DFT results

Q: What does PBE+D3(BJ) give for Br2NbSSe in #12?
A: The harmonic mean of the directional hole effective masses is 1.783 m0.

Task: estimate the r²SCAN result for GeO8SiSnZr in #44.
Answer: harmonic mean of the directional hole effective masses 1.588 m0